r2SCAN meta-GGA gives the neutral Hfᵢ defect in Al₃TiHf₁₂ in No. 123 (32-atom cell, chemical potentials of the pure elements) a formation energy of 3.40 eV. r²SCAN+SOC predicts that the neutral V_In defect in InPdTi₆ in No. 200 (32-atom cell, chemical potentials of the pure elements) has a formation energy of 3.54 eV. DFT (PBEsol) predicts that the neutral Hf_Rh defect in Al₂Cu₂NiRhHf₂ in No. 115 (32-atom cell, chemical potentials of the pure elements) has a formation energy of 3.63 eV. MS-PBEl gives the (001) UPO₄Cl surface in No. 63 (3.5 Å thin film) an electron affinity of 4.63 eV.